DFT results

When NaLa$_2$FeO$_6$ (space group #148) is calculated with r2SCAN, the CBM effective mass is 1.78 m_0.